Calculated properties

Crystal	System	Method	Remark	Soft-mode frequency along a [cm-1]	Soft-mode frequency along b [cm-1]	Soft-mode frequency along c [cm-1]	Soft-mode share of the ionic permittivity along a	Soft-mode share of the ionic permittivity along b	Soft-mode share of the ionic permittivity along c
perovskite SrTiO3 with 1 Zr for Ti in 4 formula units	(111) film at -2% biaxial strain, space group P1, pseudocubic axes a ≤ b ≤ c	r2SCAN+rVV10	this method missed its lab check; for one orientation of the dopants; the cell is polar, so this may be a frozen ferroelectric's response; r2SCAN+rVV10 missed a lab check of how strain shifts anatase's soft mode; omits the quantum motion that keeps real SrTiO3 non-polar	64	64	217	0.47	0.67	0.37
rutile TiO2 with 1 Hf for Ti in 8 formula units	(001) film at +2% biaxial strain, space group C2, the ideal rutile cell's axes a ≤ b	r2SCAN+rVV10	this method missed its lab check; functionals disagree on how polar it is; the cell is polar, so this may be a frozen ferroelectric's response; r2SCAN+rVV10 missed a lab check of how strain shifts anatase's soft mode; undoped rutile TiO2 comes out much too soft	32	32	89	0.51	0.51	0.41
KNbO3 (perovskite)	unstressed R3m structure, pseudo-cubic axes ordered a ≤ b ≤ c	DFT-LDA	the same calculation in r2SCAN+rVV10 missed its lab check; the cell is polar, so this may be a frozen ferroelectric's response; one mode may be slightly unstable	154	154	156	0.55	0.55	0.68
Ruddlesden-Popper phase Sr3Ti2O7	(001) film at +1% biaxial strain, space group Fmm2, the ideal Ruddlesden-Popper cell's axes a ≤ b	DFT (PBEsol)	the same calculation in r2SCAN+rVV10 missed its lab check; functionals disagree on whether it's polar; the cell is polar, so this may be a frozen ferroelectric's response; its symmetry isn't settled; r2SCAN+rVV10 missed a lab check of how strain shifts anatase's soft mode	34	34	192	0.70	0.70	0.30
anatase phase of TiO2	film with -3% equibiaxial strain in the (101) plane, C2/m symmetry, axes labeled as in undistorted anatase	DFT-LDA	the same calculation in r2SCAN+rVV10 missed its lab check; r2SCAN+rVV10 missed a lab check of how strain shifts anatase's soft mode	220	287	374	0.80	0.52	0.91
Ruddlesden-Popper Sr5Ti4O13	(001) film at -0.5% biaxial strain, space group Ccce, the ideal Ruddlesden-Popper cell's axes a ≤ b	DFT (PBEsol)	the same calculation in r2SCAN+rVV10 missed its lab check; r2SCAN+rVV10 missed a lab check of how strain shifts anatase's soft mode	51	51	173	0.37	0.37	0.27
MgO:Ca (rock salt, 1 Ca_Mg in 16 f.u.)	stress-free, space group Im-3m, pseudocubic axes a ≤ b ≤ c	DFT-LDA	the same calculation in r2SCAN+rVV10 missed its lab check	344	344	344	0.29	0.29	0.29
Ruddlesden-Popper Ba2TiO4	(001) film at 0% biaxial strain, space group Fmm2, the ideal Ruddlesden-Popper cell's axes a ≤ b	r2SCAN+rVV10	this method missed its lab check; functionals disagree on whether it's polar; the cell is polar, so this may be a frozen ferroelectric's response; r2SCAN+rVV10 missed a lab check of how strain shifts anatase's soft mode	111	111	189	0.62	0.62	0.49
rutile TiO2 with 1 Sc for Ti and 1 P for Ti in 8 formula units	lowest arrangement found, stress-free, space group Cm, the ideal rutile cell's axes a ≤ b	DFT-LDA	the same calculation in r2SCAN+rVV10 missed its lab check; the cell is polar, so this may be a frozen ferroelectric's response; undoped rutile TiO2 comes out much too soft	45	45	140	0.14	0.14	0.31
perovskite SrTiO3 with 3 Sr replaced by Ba in a supercell of 4 formula units	lowest arrangement found, (001) film at -1% biaxial strain, space group P4mm, pseudocubic axes a ≤ b	DFT-LDA	the same calculation in r2SCAN+rVV10 missed its lab check; functionals give different space groups; for one orientation of the dopants; the cell is polar, so this may be a frozen ferroelectric's response; r2SCAN+rVV10 missed a lab check of how strain shifts anatase's soft mode; omits the quantum motion that keeps real SrTiO3 non-polar	87	87	172	0.81	0.81	0.26
rutile TiO2 with 1 Al for Ti and 1 Ta for Ti in 8 formula units	lowest arrangement found, stress-free, space group Cm, the ideal rutile cell's axes a ≤ b	r2SCAN+rVV10	this method missed its lab check; the cell is polar, so this may be a frozen ferroelectric's response; undoped rutile TiO2 comes out much too soft	116	116	116	0.21	0.21	0.12
TiO2 (anatase) with mixed substitutional and interstitial Sc doping (3 in place of Ti and 1 interstitial per 12 f.u.)	lowest-energy configuration found, zero stress, space group P1, axes of the ideal anatase cell with a ≤ b	r2SCAN+rVV10	this method missed its lab check; the cell is polar, so this may be a frozen ferroelectric's response	129	72	376	0.13	0.43	0.17
perovskite SrTiO3 with 4 Sr replaced by Ba in a supercell of 8 formula units	one quasi-random cell, (001) film clamped to the lattice of SrMoO3, space group Cc, pseudocubic axes a ≤ b	DFT-LDA	the same calculation in r2SCAN+rVV10 missed its lab check; for one orientation of the dopants; the cell is polar, so this may be a frozen ferroelectric's response; r2SCAN+rVV10 missed a lab check of how strain shifts anatase's soft mode; omits the quantum motion that keeps real SrTiO3 non-polar	91	91	63	0.14	0.14	0.93
Ruddlesden-Popper Ba2ZrO4	stress-free, space group P42/ncm, the ideal Ruddlesden-Popper cell's axes a ≤ b	DFT-LDA	the same calculation in r2SCAN+rVV10 missed its lab check; functionals give different space groups	99	99	161	0.52	0.52	0.47
anatase TiO2 with 1 Ti replaced by Sn in a supercell of 8 formula units	relaxed to zero stress, P-42m symmetry, referred to the ideal anatase cell with a ≤ b	r2SCAN+rVV10	this method missed its lab check	127	127	309	0.15	0.15	0.37
rutile cell of 8 TiO2 formula units in which silicon replaces 1 of the titanium atoms	(110) epi film, biaxial strain 0%, SG C2/m, ideal rutile axes a ≤ b	DFT-LDA	the same calculation in r2SCAN+rVV10 missed its lab check; for one orientation of the dopants; r2SCAN+rVV10 missed a lab check of how strain shifts anatase's soft mode; undoped rutile TiO2 comes out much too soft	160	160	124	0.29	0.29	0.40
CaZrO3 (perovskite)	(001) layer biaxially strained by -1%, P21/m space group, pseudocubic a axis no longer than b	DFT (PBEsol)	the same calculation in r2SCAN+rVV10 missed its lab check; r2SCAN+rVV10 missed a lab check of how strain shifts anatase's soft mode	189	84	117	0.15	0.44	0.19
rutile TiO2	(110) film strained 50% of the way to the lattice of SnO2, space group Ima2, the ideal rutile cell's axes a ≤ b	DFT (PBEsol)	the same calculation in r2SCAN+rVV10 missed its lab check; the cell is polar, so this may be a frozen ferroelectric's response; its symmetry isn't settled; r2SCAN+rVV10 missed a lab check of how strain shifts anatase's soft mode; undoped rutile TiO2 comes out much too soft	112	112	29	0.75	0.75	0.61
rutile TiO2 with 2 Al for Ti and 1 O vacancy in 8 formula units	lowest arrangement found, (001) film at 0% biaxial strain, space group Cm, the ideal rutile cell's axes a ≤ b	r2SCAN+rVV10	this method missed its lab check; r2SCAN+rVV10 missed a lab check of how strain shifts anatase's soft mode; undoped rutile TiO2 comes out much too soft	275	275	131	0.15	0.15	0.22
perovskite CaTiO3 with 1 Ca replaced by Mg in a supercell of 8 formula units	stress-free, space group Pm, pseudocubic axes a ≤ b ≤ c	DFT-LDA	the same calculation in r2SCAN+rVV10 missed its lab check; the cell is polar, so this may be a frozen ferroelectric's response	121	79	96	0.30	0.31	0.10
Ba-doped Sr2TiO4 (Ruddlesden-Popper phase, 4 Sr replaced per 4 formula units)	lowest arrangement found, stress-free, space group P4/nmm, the ideal Ruddlesden-Popper cell's axes a ≤ b	DFT (PBEsol)	the same calculation in r2SCAN+rVV10 missed its lab check	80	80	201	0.58	0.58	0.38
rutile-type TiO2–ZrO2 superlattice with (001) interfaces	5 and 1 cation planes in turn, stress-free, space group Cmcm, the ideal rutile cell's axes a ≤ b	DFT (PBEsol)	the same calculation in r2SCAN+rVV10 missed its lab check; the rutile cell can't hold a distortion that may lower it; undoped rutile TiO2 comes out much too soft	135	135	24	0.64	0.64	0.91
Ruddlesden-Popper Ca3Hf2O7	stress-free, space group Cmc21, the ideal Ruddlesden-Popper cell's axes a ≤ b	r2SCAN+rVV10	this method missed its lab check	177	177	186	0.12	0.12	0.32
rutile-phase TiO2 containing 1 Sb in place of Ti and 1 N in place of O per 8 formula units	lowest-energy configuration found, zero stress, space group Imm2, ideal rutile axes a ≤ b	r2SCAN+rVV10	this method missed its lab check; functionals disagree on how polar it is; undoped rutile TiO2 comes out much too soft	95	95	91	0.32	0.32	0.56